DFT results

Cu1 Hf3 (space group P4/mmm, no. 123)
functional: PBEsol
K_0: 124 GPa

Ba2 Cd1 H6 (space group I4/mmm, no. 139)
functional: r2SCAN
remark: doubtful
reciprocal of the direction-averaged inverse hole effective mass: 0.478 m_0